- RuTiZrHfN$_{4}$ (space group Pm, monoclinic), 2 + 2 superlattice: DFT-r2SCAN mean distance from Ti to its 6 nearest neighbours 2.189 Å, mean distance from Ru to its 6 nearest neighbours 2.189 Å
- Ga$_{2}$Hf (space group P6/mmm, hexagonal): DFT-PBEsol energy of formation -0.38 eV per atom
- Au$_{2}$YLaO$_{4}$ (space group P-3m1, trigonal), 1 + 1 superlattice: DFT-r2SCAN volume 18.0 Å³ per atom
- InGaSe2, sheet, two layers, parallel, Se over Ga: r²SCAN+D3(BJ) (remark: doubtful) ionization potential 5.59 eV
- NiAuO$_{2}$ (space group R-3m, rhombohedral): PBEsol+DMFT largest lasting moment of a d shell in the paramagnet 1.581 μB, largest instantaneous moment of a d shell 1.743 μB, mass enhancement of the quasiparticles 4.143
- Sn$_{2}$Ir$_{2}$SeS (space group P-1, triclinic), 4 + 4 superlattice: DFT-r2SCAN volume 19.6 Å³ per atom
- CuCo$_{2}$ (space group I4/mmm, tetragonal): DFT-r2SCAN (remark: doubtful: it includes the strain energy of another functional's geometry) energy of formation 0.12 eV per atom
- Cu3Au-type PbPt$_{3}$: RPA@r²SCAN energy of formation -0.17 eV per atom